Computed values

optB88-vdW run on NiAl₃ (Pnma), (010) face, thickness t = 3.7 Å finished: electron work function = 3.97 eV
DFT-PBE run on hexagonal Laves phase CaMg₂ (remark: doubtful) finished: DOS near EF (about ±0.4 eV) = 0.731 states/eV per atom